DFT results

Crystal; Theory; Remark; Computed energy gap of the slab [eV]
SiO2(amorphous)/HfO2(largely crystalline) with a layer of NbO_x containing 3.6×10¹⁴ cations/cm²; r2SCAN with HSE06's opening; "a learned potential made the glass; this method failed its lab check"; 4.354
amorphous SiO2/largely crystalline HfO2 with an oxide layer of 50% Lu and 50% Nb, at 3.6×10¹⁴ cations/cm²; r2SCAN with HSE06's opening; "a learned potential made the glass; this method failed its lab check"; 4.542
amorphous SiO2/largely crystalline HfO2 with an oxide layer of 75% Ce and 25% Sr; r2SCAN with HSE06's opening; a learned potential made the glass; 2.720
a-SiO2/largely crystalline HfO2 with a mixed MgO_x–TaO_x layer (75% Mg, 25% Ta); r2SCAN with HSE06's opening; a learned potential made the glass; 4.888
a-SiO2/largely crystalline HfO2 with a mixed LiO_x–WO_x layer (75% Li, 25% W); r2SCAN with HSE06's opening; a learned potential made the glass; 4.161
amorphous SiO2/largely crystalline HfO2 with an oxide layer of 75% Ag and 25% B; r2SCAN with HSE06's opening; a learned potential made the glass; 3.316
a-SiO2/largely crystalline HfO2 with a mixed DyO_x–SrO_x layer (75% Dy, 25% Sr); r2SCAN with HSE06's opening; "a learned potential made the glass; 4f levels left out"; 4.885
a-SiO2/largely crystalline HfO2 with a mixed MgO_x–CaO_x layer (75% Mg, 25% Ca); r2SCAN with HSE06's opening; a learned potential made the glass; 4.943
a-SiO2/largely crystalline HfO2 with a mixed PO_x–TaO_x layer (75% P, 25% Ta); r2SCAN with HSE06's opening; a learned potential made the glass; 4.551
a-SiO2/largely crystalline HfO2 with a mixed TiO_x–YO_x layer (75% Ti, 25% Y); r2SCAN with HSE06's opening; a learned potential made the glass; 4.298
amorphous SiO2/largely crystalline HfO2 with an oxide layer of 75% W and 25% Sr; r2SCAN with HSE06's opening; a learned potential made the glass; 3.793
SiO2(amorphous)/HfO2(largely crystalline) with a layer of 50% Ge–50% Li mixed oxide containing 3.6×10¹⁴ cations/cm²; r2SCAN with HSE06's opening; "a learned potential made the glass; this method failed its lab check"; 4.934
amorphous SiO2/largely crystalline HfO2 with an oxide layer of 75% Ba and 25% Gd; r2SCAN with HSE06's opening; "a learned potential made the glass; 4f levels left out"; 4.658
a-SiO2/largely crystalline HfO2 with a mixed GaO_x–EuO_x layer (75% Ga, 25% Eu); r2SCAN with HSE06's opening; "a learned potential made the glass; 4f levels left out"; 4.835
SiO2(amorphous)/HfO2(largely crystalline) with a layer of TiO_x containing 10.9×10¹⁴ cations/cm²; r2SCAN with HSE06's opening; "a learned potential made the glass; this method failed its lab check"; 4.192
a-SiO2/largely crystalline HfO2 with a mixed AlO_x–BO_x layer (75% Al, 25% B); r2SCAN with HSE06's opening; a learned potential made the glass; 4.985